Relaxed structures from a DFT study of interstitial Pt in HfZrO4 (P21)

They can include metastable forms and reference structures, such as a clean host or a free molecule. Learned potentials proposed many of the starting structures, and made any amorphous part.

A periodic cell (Hf16O64PtZr16, charge +4), relaxed in r2SCAN with forces of up to 0.20 eV/Å left:
97
Lattice="-0.0046 0 10.5321 10.0993 0 5.2652 -0.0023 10.1551 5.266" pbc="T T T"
O 2.138 0.804 1.984
Zr 1.157 2.525 2.522
O 4.83 1.397 3.359
O 2.771 3.339 3.432
O 0.131 1.208 3.886
O 0.165 6.33 3.851
O 0.157 3.776 4.101
O 2.853 0.711 4.901
Hf 3.916 2.548 4.978
Hf 1.207 4.972 5.412
Hf 1 0.019 5.458
O 5.145 1.183 5.987
O 7.301 3.31 6.078
O 2.297 3.367 6.07
O 9.787 1.232 6.516
O 5.026 6.207 6.459
O 4.873 3.667 6.653
O 2.478 6.17 6.832
O 0.093 8.81 6.826
O 7.333 5.84 7.139
O 7.249 0.662 7.17
O 1.899 0.732 7.28
Zr 6.246 2.399 7.686
Zr 1.168 2.521 7.839
Zr 1.207 7.463 7.933
Zr 6.337 7.523 7.946
Zr 3.821 9.989 7.929
Zr 3.894 5.013 7.957
Zr 8.92 5.032 8.059
O 4.635 1.097 8.502
O 7.86 3.314 8.653
O 2.775 3.464 8.684
O 2.817 8.361 8.657
O 5.169 6.237 9.101
O 7.725 8.594 9.082
O 0.103 6.283 9.151
O 5.262 3.7 9.296
O 0.177 3.785 9.389
O 0.106 8.796 9.458
O 5.143 8.846 9.478
O 2.668 5.94 9.581
O 7.733 0.899 9.733
O 7.821 5.964 9.768
O 2.386 1.232 9.891
Hf 3.808 2.688 10.338
Hf 8.875 2.535 10.359
Hf 3.851 7.447 10.368
Hf 9.041 7.518 10.451
Hf 6.277 4.985 10.665
Hf 1.182 5.067 10.713
Hf 6.552 9.817 10.667
Hf 0.994 0.056 10.786
O 4.749 0.95 11.106
O 7.335 3.346 11.336
O 2.4 8.569 11.29
O 2.323 3.515 11.401
O 9.718 1.225 11.732
O 4.909 6.183 11.66
O 7.644 8.384 11.664
O 10.018 6.255 11.771
O 4.909 3.623 11.917
O 9.973 3.759 11.981
O 5.106 8.682 11.993
O 2.342 6.046 12.249
Zr 3.694 10.139 12.154
O 7.144 0.724 12.418
O 7.266 5.798 12.411
Zr 6.318 2.511 13.062
Zr 1.268 7.624 13.088
Zr 3.843 4.98 13.192
Zr 6.299 7.478 13.153
Zr 8.91 5.014 13.302
Zr 8.861 10.064 13.37
O 2.923 8.63 13.803
O 7.882 3.385 14.001
O 7.675 8.557 14.331
O 10.091 1.251 14.419
O 5.126 6.225 14.357
O 5.278 3.778 14.571
O 0.173 8.856 14.719
O 2.697 5.872 14.848
O 5.227 8.624 14.878
O 7.697 0.966 14.975
O 7.795 5.959 15.016
Pt 3.752 9.971 15.029
Hf 8.9 2.552 15.656
Hf 3.844 7.221 15.77
Hf 8.956 7.514 15.752
Hf 6.305 4.965 15.946
Hf 6.533 9.81 16.015
O 2.683 8.858 16.364
O 7.592 8.403 16.95
O 9.99 6.312 17.037
O 9.953 3.78 17.221
O 10.057 8.854 17.343
O 5.116 8.759 17.417
Zr 8.849 10.141 18.606

A periodic cell (Hf16O64PtZr16, charge +2), relaxed in r2SCAN with forces of up to 0.20 eV/Å left:
97
Lattice="-0.0046 0 10.5321 10.0993 0 5.2652 -0.0023 10.1551 5.266" pbc="T T T"
O 2.125 0.75 1.894
Zr 1.086 2.57 2.398
O 5.151 1.24 3.664
O 0.172 1.297 3.843
O 0.173 6.382 3.868
O 0.155 3.847 4.005
O 2.802 0.684 4.473
O 7.857 0.787 4.524
O 2.844 5.788 4.554
Hf 3.746 2.479 4.713
Hf 1.14 0.018 5.398
Hf 1.144 5.097 5.391
O 2.035 3.254 5.77
O 7.232 3.298 5.983
O 2.23 8.408 6.002
O 4.977 1.411 6.16
O 9.861 1.29 6.436
O 4.851 6.309 6.496
O 4.9 3.84 6.893
O 7.217 0.679 7.16
O 2.15 5.795 7.151
O 7.199 5.801 7.175
O 2.257 0.833 7.253
Pt 3.642 2.33 7.276
Zr 0.926 2.617 7.72
Zr 1.171 7.616 7.72
Zr 6.261 7.618 7.739
Zr 6.349 2.461 7.8
Zr 3.82 10.081 7.946
Zr 8.926 0.002 8.051
Zr 8.911 5.136 8.061
Zr 3.855 5.238 8.146
O 7.937 3.301 8.619
O 2.67 3.386 8.638
O 2.899 8.254 8.605
O 7.935 8.353 8.629
O 0.141 1.296 9.11
O 0.164 6.373 9.139
O 5.332 1.162 9.172
O 5.251 6.387 9.172
O 0.124 3.856 9.301
O 0.208 8.913 9.326
O 5.223 8.897 9.331
O 5.13 3.814 9.404
O 7.919 0.759 9.802
O 7.885 5.835 9.827
O 2.843 0.74 9.857
O 2.825 5.88 9.861
Hf 8.914 2.565 10.336
Hf 3.857 2.526 10.429
Hf 8.924 7.626 10.372
Hf 3.868 7.676 10.398
Hf 6.241 10.125 10.64
Hf 1.147 0.014 10.701
Hf 1.144 5.109 10.692
Hf 6.2 5.08 10.69
O 2.149 3.304 11.164
O 7.21 3.266 11.187
O 7.241 8.36 11.228
O 2.219 8.464 11.282
O 4.842 1.248 11.678
O 9.903 1.288 11.727
O 4.831 6.383 11.737
O 9.884 6.37 11.744
O 9.798 3.86 11.885
O 9.92 8.898 11.922
O 4.844 3.815 11.955
O 4.88 8.947 11.968
O 7.224 0.731 12.42
O 2.132 5.833 12.43
O 7.165 5.79 12.445
Zr 6.234 2.551 12.965
Zr 1.147 7.636 12.988
Zr 6.24 7.619 13.007
Zr 8.888 0 13.324
Zr 3.862 5.145 13.288
Zr 8.869 5.148 13.334
Zr 3.892 9.987 13.516
O 2.811 3.314 13.695
O 7.906 3.287 13.866
O 2.86 8.263 13.945
O 7.947 8.325 13.873
O 5.225 6.334 14.402
O 5.204 3.803 14.594
O 0.186 8.909 14.59
O 5.242 8.809 14.66
O 7.86 5.849 15.1
Hf 8.871 2.574 15.615
Hf 8.924 7.641 15.629
Hf 3.861 7.542 15.684
Hf 6.232 5.058 15.962
Hf 6.258 10.149 15.976
O 7.282 8.367 16.523
O 9.885 6.387 17.004
O 9.862 3.849 17.151
O 4.897 8.844 17.199
O 9.922 8.926 17.185

A periodic cell (Hf16O64PtZr16), relaxed in r2SCAN with forces of up to 0.37 eV/Å left:
97
Lattice="-0.0046 0 10.5321 10.0993 0 5.2652 -0.0023 10.1551 5.266" pbc="T T T"
Pt 1.313 0.1 1.818
Zr 1.114 2.725 2.497
O 2.779 3.449 3.492
O 0.172 6.309 3.838
O 5.238 1.275 3.876
O 0.234 1.319 3.979
O 0.141 3.845 4.086
O 2.87 5.838 4.54
O 2.872 0.678 4.619
O 7.904 0.731 4.571
Hf 3.844 2.545 5.075
Hf 6.229 0.006 5.427
Hf 1.194 5.092 5.424
Hf 1.147 0.019 5.462
O 2.126 8.032 5.817
O 2.182 3.24 6.008
O 7.248 3.267 5.958
O 4.834 1.29 6.447
O 4.838 6.319 6.457
O 4.859 3.796 6.672
O 9.532 1.52 6.759
O 7.082 0.626 7.227
O 2.13 5.695 7.205
O 7.172 5.769 7.185
O 2.128 0.668 7.271
Zr 6.241 2.559 7.738
Zr 1.189 7.574 7.728
Zr 6.195 7.606 7.721
Zr 1.178 2.559 7.763
Zr 3.99 0.085 7.99
Zr 8.855 0.057 8.126
Zr 3.853 5.049 8.084
Zr 8.869 5.095 8.066
Zr 3.913 10.103 8.092
O 2.896 3.219 8.644
O 7.919 3.267 8.638
O 2.954 8.211 8.581
O 7.858 8.305 8.596
O 5.314 1.29 9.109
O 0.141 6.343 9.104
O 5.227 6.33 9.128
O 0.232 1.183 9.192
O 0.193 3.787 9.321
O 0.165 8.892 9.347
O 5.254 8.878 9.329
O 5.216 3.808 9.371
O 3.043 0.79 9.807
O 2.836 5.82 9.817
O 7.865 5.819 9.836
O 7.918 0.761 9.871
Hf 3.864 7.595 10.349
Hf 8.864 7.562 10.343
Hf 8.937 2.566 10.407
Hf 3.85 2.563 10.461
Hf 1.14 5.117 10.66
Hf 6.197 5.065 10.71
O 2.177 3.427 11.232
O 2.174 8.338 11.22
O 7.233 8.343 11.219
O 7.258 3.308 11.26
O 5.003 1.285 11.67
O 4.841 6.338 11.721
O 9.884 6.34 11.711
O 9.878 1.288 11.804
O 9.919 3.815 11.931
O 4.833 8.87 11.908
O 4.853 3.795 11.975
O 9.887 8.89 11.952
O 2.148 5.84 12.425
O 7.193 0.663 12.458
O 7.197 5.799 12.45
O 2.718 1.422 12.585
Zr 1.102 7.576 12.882
Zr 6.231 2.525 13.001
Zr 6.223 7.625 12.972
Zr 8.866 0.007 13.314
Zr 3.84 5.085 13.333
Zr 8.888 5.06 13.312
O 7.944 3.22 13.867
O 7.89 8.334 13.882
O 2.708 8.54 13.96
O 5.224 6.352 14.376
O 0.037 8.746 14.412
O 5.199 8.891 14.535
O 5.228 3.804 14.591
O 7.879 5.795 15.088
Hf 1.526 9.748 15.241
Hf 8.935 2.514 15.648
Hf 3.931 7.55 15.619
Hf 8.878 7.63 15.596
Hf 6.217 10.149 15.926
Hf 6.222 5.042 15.959
O 7.191 8.323 16.475
O 9.86 6.395 16.97
O 4.81 8.876 17.15
O 9.854 8.907 17.143
O 9.904 3.941 17.172

A periodic cell (Hf16O64PtZr16, charge -3, atomic moments summing to 0.7 μB), relaxed in r2SCAN with forces of up to 0.49 eV/Å left:
97
Lattice="-0.0046 0 10.5321 10.0993 0 5.2652 -0.0023 10.1551 5.266" pbc="T T T"
O 2.133 0.731 1.961
Zr 1.103 2.6 2.47
Zr 3.846 0.023 2.764
O 2.821 3.209 3.373
O 5.159 1.247 3.934
O 0.177 1.319 3.881
O 0.156 6.358 3.896
O 0.174 3.847 4.075
O 2.869 0.702 4.606
O 2.81 5.799 4.583
Hf 3.785 2.568 5.148
Pt 8.148 0.249 5.24
Hf 1.188 0.003 5.437
Hf 1.113 5.131 5.46
O 2.144 3.32 6.011
O 2.205 8.325 5.981
O 7.264 3.247 6.115
O 4.848 6.315 6.441
O 4.69 1.306 6.589
O 9.898 1.378 6.553
O 4.864 3.791 6.713
O 2.12 0.647 7.244
O 7.167 5.728 7.177
O 2.127 5.786 7.213
O 7.038 0.642 7.346
Zr 6.215 7.581 7.695
Zr 1.181 7.654 7.741
Zr 6.206 2.549 7.796
Zr 1.066 2.561 7.763
Zr 3.845 5.035 8.047
Zr 8.885 0.066 8.102
Zr 8.869 5.13 8.093
Zr 3.796 0.022 8.179
O 7.997 8.112 8.501
O 2.873 3.191 8.631
O 2.854 8.334 8.626
O 7.924 3.241 8.679
O 5.197 6.311 9.115
O 5.221 1.281 9.221
O 0.184 6.441 9.184
O 0.457 1.318 9.295
O 0.171 3.93 9.27
O 5.159 8.829 9.307
O 0.185 8.963 9.325
O 5.218 3.804 9.383
O 2.816 5.785 9.831
O 7.905 0.747 9.934
O 7.876 5.77 9.866
O 2.918 0.665 9.953
Hf 8.871 7.685 10.325
Hf 3.871 2.545 10.439
Hf 8.929 2.582 10.417
Hf 3.813 7.536 10.354
Hf 1.134 0.016 10.746
Hf 1.128 5.125 10.745
Hf 5.788 10.103 10.747
Hf 6.201 5.056 10.77
O 2.176 3.317 11.25
O 7.081 8.217 11.222
O 2.148 8.293 11.214
O 7.248 3.266 11.325
O 10.017 1.309 11.655
O 4.807 6.318 11.734
O 9.871 6.43 11.748
O 4.838 1.278 11.803
O 9.847 3.905 11.93
O 4.879 3.789 11.994
O 4.718 8.845 11.978
O 9.969 8.923 11.999
O 7.192 5.852 12.45
O 7.044 0.447 12.543
O 2.127 5.772 12.48
Zr 1.158 7.646 13.022
Zr 6.212 7.629 13.026
Zr 6.462 2.422 13.172
Zr 8.923 0.055 13.341
Zr 3.853 5.022 13.343
Zr 8.888 5.238 13.385
O 8.565 2.11 13.463
O 2.899 8.283 13.884
O 7.942 8.385 13.855
O 7.488 3.941 14.296
O 5.208 6.305 14.36
O 0.306 8.857 14.55
O 5.231 8.869 14.617
O 5.067 3.792 14.699
O 7.895 6.079 15.151
Hf 8.857 2.652 15.469
Hf 3.864 7.57 15.637
Hf 8.928 7.738 15.665
Hf 6.334 4.968 15.868
Hf 6.173 10.149 16.002
O 7.195 8.348 16.477
O 9.873 6.415 17.033
O 9.887 3.904 17.191
O 4.807 8.861 17.193
O 9.916 8.939 17.189

A periodic cell (Hf16O64PtZr16, charge +4), relaxed in HSE06 with forces of up to 0.25 eV/Å left:
97
Lattice="-0.0046 0 10.5321 10.0993 0 5.2652 -0.0023 10.1551 5.266" pbc="T T T"
Zr 1.118 2.524 2.493
Zr 3.86 0.011 2.663
O 2.748 3.136 3.477
O 0.15 1.244 3.807
O 5.122 1.27 3.781
O 0.21 6.332 3.843
O 0.133 3.791 4.09
O 2.74 0.579 4.336
O 4.931 3.754 4.679
O 2.715 5.985 4.726
Hf 3.62 2.203 5.228
Hf 1.073 5.093 5.513
O 2.231 8.458 6.021
O 7.346 3.252 6.083
O 2.236 3.429 6.054
O 4.976 1.225 6.423
O 9.933 1.257 6.457
O 4.839 6.327 6.467
O 2.38 0.94 6.866
O 7.323 0.65 7.052
O 5.201 3.863 7.24
O 7.299 5.914 7.199
O 2.112 5.802 7.283
Zr 1.173 2.542 7.697
Zr 1.178 7.595 7.716
Zr 6.211 7.618 7.716
Zr 6.428 2.353 7.777
Zr 3.843 5.037 8.059
Zr 8.933 5.111 8.087
O 2.808 3.21 8.645
O 2.873 8.326 8.559
O 7.903 8.393 8.615
O 7.758 3.484 8.798
O 5.157 6.35 9.041
O 0.163 1.243 9.062
O 5.11 1.308 9.055
O 0.137 6.336 9.133
O 5.251 8.926 9.219
O 0.114 3.777 9.329
O 0.151 8.85 9.297
O 2.712 0.561 9.545
O 7.78 0.904 9.622
O 7.958 5.91 9.795
O 2.722 5.861 9.92
O 4.808 3.949 9.959
Hf 3.614 2.141 10.319
Hf 3.914 7.748 10.259
Hf 8.928 7.652 10.339
Hf 8.915 2.528 10.379
Hf 6.252 0.004 10.632
Hf 6.272 10.114 10.617
Hf 6.464 5.043 10.699
Hf 0.909 5.086 10.654
Hf 1.123 10.067 10.667
O 2.264 3.465 11.215
O 7.251 8.348 11.231
O 7.265 3.29 11.325
Pt 3.675 4.865 11.311
O 2.237 8.382 11.267
O 4.934 6.359 11.529
O 9.936 1.234 11.689
O 4.935 1.305 11.661
O 9.866 6.368 11.761
O 4.888 8.841 11.851
O 9.927 8.886 11.9
O 9.876 3.791 11.978
O 2.362 1.012 12.096
O 7.29 0.756 12.335
O 7.235 5.844 12.437
O 4.975 3.961 12.508
O 2.32 5.681 12.517
Zr 6.297 2.419 13.044
Zr 1.227 7.612 13.025
Zr 6.23 7.598 13.003
Zr 3.891 10.096 13.186
Zr 8.933 10.092 13.296
Zr 8.858 5.086 13.36
O 2.924 8.297 13.829
O 7.895 8.335 13.883
O 7.794 3.357 13.974
Zr 3.801 4.906 13.982
O 5.242 6.321 14.437
O 0.207 8.863 14.533
O 5.259 8.917 14.508
O 7.84 0.812 14.945
O 7.904 5.799 15.138
Hf 8.888 2.483 15.599
Hf 8.867 7.593 15.641
Hf 3.903 7.678 15.643
Hf 1.103 10.102 15.929
Hf 6.269 5.006 16.151
O 7.261 8.435 16.499
O 9.931 6.366 17.047
O 4.879 8.907 17.134
O 9.931 3.802 17.231
O 9.96 8.86 17.202
Zr 8.925 10.12 18.533

A periodic cell (Hf16O64PtZr16, charge +3, net moment 1 μB), relaxed in HSE06 with forces of up to 0.22 eV/Å left:
97
Lattice="-0.0046 0 10.5321 10.0993 0 5.2652 -0.0023 10.1551 5.266" pbc="T T T"
O 2.225 0.847 1.818
Zr 1.162 2.55 2.502
Zr 3.862 0.048 2.746
O 2.844 3.217 3.415
O 0.193 1.283 3.836
O 5.206 1.273 3.828
O 0.208 6.352 3.854
O 0.17 3.816 4.067
O 2.856 0.684 4.524
O 2.807 5.874 4.7
Hf 3.829 2.441 5.191
Hf 1.105 5.083 5.485
O 2.188 3.317 5.997
O 7.276 3.279 6.028
O 2.186 8.394 5.99
O 4.893 1.209 6.451
O 9.918 1.294 6.483
O 4.854 6.34 6.453
O 4.911 3.77 6.806
O 7.258 0.739 7.15
O 2.201 0.753 7.128
O 2.138 5.814 7.244
O 7.222 5.815 7.225
Zr 1.162 2.533 7.712
Zr 6.282 2.503 7.745
Zr 1.166 7.637 7.719
Zr 6.219 7.623 7.732
Zr 8.924 0.016 8.049
Zr 3.854 5.055 7.982
Zr 8.926 5.101 8.077
O 2.853 3.231 8.574
O 2.856 8.391 8.58
O 7.925 8.354 8.603
O 7.871 3.345 8.682
O 5.194 1.21 9.033
O 5.121 6.357 9.037
O 0.176 1.271 9.114
O 0.128 6.369 9.124
O 0.131 3.807 9.32
O 0.17 8.897 9.301
O 5.264 8.923 9.269
O 5.175 3.773 9.484
O 2.817 0.595 9.717
O 7.891 0.776 9.78
O 2.669 5.903 9.828
O 7.948 5.871 9.807
Hf 3.811 2.267 10.191
Hf 8.938 7.657 10.347
Hf 3.89 7.754 10.268
Hf 8.937 2.529 10.367
Hf 6.413 5.016 10.678
Hf 0.909 5.116 10.662
Hf 1.166 10.138 10.688
Hf 6.262 10.143 10.676
O 2.273 3.375 11.143
Pt 3.655 4.841 11.151
O 7.261 8.369 11.244
O 7.284 3.28 11.291
O 2.213 8.37 11.262
O 4.875 6.345 11.542
O 4.891 1.321 11.686
O 9.914 1.267 11.726
O 9.882 6.373 11.754
O 4.89 8.83 11.889
O 9.913 8.911 11.92
O 9.897 3.817 11.958
O 4.995 3.945 12.263
O 7.229 0.728 12.429
O 7.221 5.838 12.438
O 2.149 5.689 12.504
Zr 1.173 7.645 13.01
Zr 6.262 7.62 13.008
Zr 6.264 2.488 13.057
Zr 3.853 10.056 13.225
Zr 8.88 5.093 13.329
Zr 3.833 5.019 13.758
O 2.902 8.251 13.848
O 7.869 3.311 13.922
O 7.902 8.366 13.877
O 5.26 6.344 14.42
O 0.201 8.893 14.553
O 5.241 8.882 14.56
O 5.158 3.779 14.821
O 7.894 0.764 15.043
O 7.915 5.824 15.11
Hf 8.891 2.51 15.624
Hf 8.889 7.657 15.622
Hf 3.886 7.674 15.663
Hf 6.243 10.144 15.942
Hf 6.268 5.072 16.03
Hf 1.123 10.144 15.967
O 7.223 8.37 16.505
O 9.859 6.387 17.038
O 9.928 3.816 17.21
O 4.855 8.914 17.187
O 9.924 8.895 17.19
Zr 8.917 10.153 18.568

A periodic cell (Hf16O64PtZr16, charge +2), relaxed in HSE06 with forces of up to 0.11 eV/Å left:
97
Lattice="-0.0046 0 10.5321 10.0993 0 5.2652 -0.0023 10.1551 5.266" pbc="T T T"
O 2.208 0.823 1.857
Zr 1.161 2.551 2.496
Zr 3.863 0.05 2.754
O 2.844 3.219 3.41
O 0.203 1.285 3.84
O 5.212 1.273 3.828
O 0.151 6.37 3.906
O 0.19 3.826 4.073
O 2.865 0.684 4.541
O 7.901 0.766 4.52
O 2.801 5.873 4.71
Hf 3.844 2.46 5.182
Hf 1.097 5.089 5.494
O 2.181 3.311 5.994
O 7.27 3.287 6
O 2.188 8.396 5.999
O 4.856 6.346 6.447
O 4.899 1.219 6.452
O 9.926 1.295 6.476
O 4.879 3.779 6.734
O 2.204 0.762 7.146
O 7.264 0.721 7.153
O 2.143 5.814 7.25
O 7.2 5.785 7.225
Zr 1.168 2.543 7.721
Zr 6.281 2.525 7.723
Zr 1.166 7.639 7.737
Zr 6.223 7.612 7.737
Zr 3.867 5.051 7.982
Zr 8.926 0.018 8.052
Zr 8.917 5.094 8.085
O 2.882 3.248 8.563
O 7.96 3.274 8.624
O 2.857 8.394 8.587
O 7.92 8.351 8.609
O 5.219 1.175 9.028
O 5.121 6.344 9.032
O 0.178 1.28 9.113
O 0.125 6.378 9.147
O 5.357 3.684 9.293
O 0.15 3.825 9.335
O 0.176 8.902 9.309
O 5.26 8.914 9.281
O 2.834 0.654 9.742
O 7.912 0.745 9.804
O 2.665 5.924 9.832
O 7.908 5.855 9.803
Hf 3.893 2.334 10.157
Hf 3.88 7.746 10.283
Hf 8.945 2.525 10.36
Hf 8.93 7.648 10.36
Hf 6.362 4.983 10.652
Hf 0.936 5.138 10.711
Hf 1.174 10.139 10.704
Hf 6.263 10.142 10.686
O 2.295 3.367 11.144
Pt 3.67 4.838 11.134
O 7.247 8.362 11.245
O 7.279 3.253 11.265
O 2.213 8.377 11.273
O 4.889 6.351 11.531
O 4.89 1.324 11.682
O 9.924 1.272 11.735
O 9.877 6.374 11.779
O 4.884 8.832 11.906
O 9.915 8.91 11.933
O 9.896 3.818 11.964
O 5.004 3.937 12.241
O 7.227 0.718 12.441
O 7.224 5.819 12.427
O 2 5.764 12.618
Zr 1.167 7.616 13.031
Zr 6.26 7.596 13
Zr 6.26 2.499 13.052
Zr 3.853 10.061 13.246
Zr 8.882 5.102 13.338
Zr 3.763 5.037 13.698
O 7.886 3.304 13.908
O 2.883 8.285 13.877
O 7.901 8.361 13.868
O 5.217 6.337 14.394
O 0.182 8.905 14.58
O 5.243 8.865 14.574
O 5.158 3.784 14.77
O 7.885 5.843 15.087
Hf 8.905 2.522 15.622
Hf 8.887 7.665 15.622
Hf 3.883 7.672 15.665
Hf 6.241 10.141 15.947
Hf 6.244 5.074 16
Hf 1.144 10.153 15.968
O 7.214 8.357 16.51
O 9.798 6.384 17.039
O 9.931 3.813 17.208
O 4.855 8.911 17.199
O 9.915 8.893 17.194
Zr 8.92 10.152 18.575

A periodic cell (Hf16O64PtZr16, charge +1, net moment 1 μB), relaxed in HSE06 with forces of up to 0.16 eV/Å left:
97
Lattice="-0.0046 0 10.5321 10.0993 0 5.2652 -0.0023 10.1551 5.266" pbc="T T T"
O 2.174 0.739 1.914
Zr 1.176 2.554 2.469
Zr 3.862 0.041 2.774
O 2.869 3.247 3.372
O 5.222 1.281 3.837
O 0.199 1.278 3.851
O 0.16 6.37 3.896
O 0.198 3.826 4.056
O 7.907 0.763 4.529
O 2.874 0.708 4.56
O 2.839 5.848 4.663
Hf 3.855 2.503 5.149
Hf 6.256 0.01 5.43
Hf 1.131 5.089 5.468
O 2.171 3.287 5.973
O 7.247 3.275 5.984
O 2.183 8.367 5.992
O 4.886 1.262 6.458
O 9.9 1.284 6.488
O 4.853 6.358 6.482
O 4.866 3.807 6.708
O 2.179 0.746 7.168
O 7.248 0.716 7.172
O 2.159 5.794 7.216
O 7.197 5.787 7.228
Zr 1.162 2.545 7.718
Zr 6.269 2.534 7.722
Zr 6.227 7.621 7.747
Zr 1.192 7.624 7.75
Zr 3.873 5.057 8.015
Zr 8.925 0.012 8.061
Zr 8.909 5.097 8.09
O 2.89 3.232 8.55
O 7.977 3.254 8.604
O 7.928 8.342 8.608
O 2.88 8.391 8.598
O 5.21 1.187 9.046
O 0.178 1.282 9.12
O 5.153 6.345 9.091
O 0.108 6.372 9.131
O 5.382 3.691 9.271
O 0.156 3.824 9.314
O 0.192 8.893 9.321
O 5.263 8.911 9.298
O 2.84 0.633 9.767
O 7.908 0.743 9.814
O 7.906 5.845 9.819
O 2.624 5.985 9.757
Hf 3.868 2.346 10.187
Hf 3.894 7.726 10.322
Hf 8.941 2.535 10.352
Hf 8.927 7.641 10.373
Hf 1.148 0.004 10.722
Hf 6.311 5.026 10.688
Hf 0.941 5.122 10.702
Hf 1.175 10.152 10.699
Pt 3.601 4.799 11.029
O 2.129 3.142 11.165
O 7.253 8.382 11.246
O 7.281 3.27 11.256
O 2.219 8.384 11.277
O 4.878 1.312 11.696
O 9.914 1.277 11.741
O 4.925 6.439 11.681
O 9.901 6.368 11.765
O 9.905 3.823 11.947
O 4.884 8.899 11.911
O 9.928 8.898 11.951
O 5.006 3.914 12.162
O 7.222 0.713 12.448
O 7.238 5.831 12.442
O 2.018 5.763 12.586
Zr 6.263 2.513 13.037
Zr 1.171 7.619 13.024
Zr 6.239 7.621 12.995
Zr 8.922 0 13.32
Zr 8.883 5.1 13.324
Zr 3.843 10.085 13.262
Zr 3.82 5.072 13.596
O 7.904 3.287 13.895
O 2.895 8.274 13.869
O 7.917 8.357 13.875
O 5.243 6.351 14.428
O 0.182 8.904 14.592
O 5.241 8.87 14.578
O 5.191 3.803 14.712
O 7.897 5.822 15.103
Hf 8.909 2.529 15.628
Hf 8.887 7.657 15.618
Hf 3.88 7.66 15.667
Hf 6.234 5.085 15.998
Hf 6.235 10.144 15.952
O 7.213 8.351 16.513
O 9.816 6.387 17.035
O 9.886 3.829 17.201
O 4.86 8.911 17.206
O 9.918 8.898 17.2

A periodic cell (Hf16O64PtZr16), relaxed in HSE06 with forces of up to 0.29 eV/Å left:
97
Lattice="-0.0046 0 10.5321 10.0993 0 5.2652 -0.0023 10.1551 5.266" pbc="T T T"
O 2.05 0.439 2.067
Zr 1.191 2.527 2.514
O 2.87 3.289 3.376
O 5.239 1.283 3.838
O 0.196 1.316 3.878
O 0.156 6.4 3.893
O 0.192 3.864 4.062
O 2.882 0.756 4.57
O 2.875 5.821 4.605
Hf 3.879 2.556 5.114
Hf 1.179 0.048 5.434
Hf 6.259 0.027 5.415
Hf 1.17 5.12 5.448
O 2.155 8.295 5.936
O 2.175 3.297 5.958
O 7.27 3.302 5.966
O 4.892 1.282 6.441
O 9.894 1.321 6.506
O 4.838 6.35 6.505
O 4.872 3.826 6.689
O 2.162 0.74 7.191
O 7.258 0.736 7.151
O 7.167 5.764 7.246
O 2.156 5.775 7.25
Zr 1.173 2.58 7.706
Zr 6.275 2.558 7.695
Zr 1.211 7.698 7.712
Zr 6.21 7.598 7.773
Zr 8.936 0.053 8.05
Zr 3.859 5.036 8.076
Zr 8.898 5.113 8.117
Zr 3.869 10.151 8.069
O 2.932 3.127 8.51
O 7.996 3.232 8.575
O 2.913 8.332 8.614
O 7.924 8.358 8.604
O 5.303 1.157 9.007
O 0.074 6.484 9.074
O 0.22 1.331 9.152
O 5.165 6.314 9.158
O 5.352 3.726 9.278
O 0.185 3.898 9.309
O 0.197 8.948 9.304
O 5.255 8.895 9.315
O 2.934 0.499 9.782
O 7.942 0.724 9.835
O 7.885 5.822 9.839
O 2.704 6.031 9.832
Hf 3.979 2.242 10.173
Hf 8.94 2.572 10.366
Hf 8.922 7.647 10.369
Hf 3.876 7.681 10.38
Hf 0.792 5.339 10.639
Hf 1.182 0.036 10.741
Hf 6.19 5.048 10.722
Pt 3 4.386 11.016
O 7.286 3.285 11.239
O 7.238 8.377 11.235
O 2.2 8.444 11.264
O 2.369 2.519 11.39
O 4.922 1.239 11.71
O 9.913 6.389 11.749
O 9.921 1.329 11.759
O 4.855 6.4 11.768
O 9.914 3.86 11.934
O 4.896 8.903 11.911
O 9.896 8.922 11.921
O 5.056 3.869 12.099
O 7.255 0.704 12.443
O 7.222 5.847 12.445
O 2.012 5.916 12.535
Zr 6.278 2.529 13.032
Zr 6.215 7.635 12.993
Zr 1.156 7.687 13.028
Zr 3.845 10.084 13.241
Zr 8.939 0.041 13.341
Zr 8.879 5.126 13.279
Zr 3.841 5.108 13.403
O 2.917 8.267 13.837
O 7.949 3.291 13.873
O 7.897 8.401 13.872
O 5.26 6.356 14.416
O 0.183 8.946 14.6
O 5.248 8.859 14.576
O 5.228 3.823 14.654
O 7.921 0.795 15.07
O 7.935 5.828 15.117
Hf 8.95 2.578 15.626
Hf 3.885 7.631 15.637
Hf 8.856 7.748 15.597
Hf 6.222 5.104 15.981
Hf 6.262 10.111 15.959
O 7.183 8.321 16.525
O 9.712 6.498 17.086
O 9.988 3.885 17.169
O 4.853 8.877 17.216
O 9.896 8.968 17.177
